| crystal | case | method | remark | kinetic barrier, largest minimum-to-TS energy rise [eV] | E_rev‡, largest minimum-to-saddle rise [eV] |
|---|---|---|---|---|---|
| OH-terminated α-cristobalite SiO2(101), 4.9 single SiOH/nm² | reaction O-Co(C5H5)* + N2H4 → O-Co(NHNH2)* + CpH (co-reactant's ligand exchange; following O-H* + CoCp2 → O-Co(C5H5)* + CpH; the grafted Co is bonded to one O and one OH of the surface), periodic surface cell, 1.63 nm² | ωB97M-V//r²SCAN+rVV10 | r2SCAN+rVV10 missed its lab check on barriers; a lower path may exist; a spin crossing wasn't calculated; the reference surface isn't in its lowest form | 2.31 | 0.64 |